Simulation summary

RuCoAl (Cmcm, orthorhombic), ε_biax = +1.6% in the (001) plane by HSE12 → net magnetic moment 1.0 μB per atom
WVS3Se (P3m1, trigonal), +1.5% (0001) biaxial strain, out-of-plane dimension fixed by PBEsol+SOC → net magnetic moment 0.1 μB per atom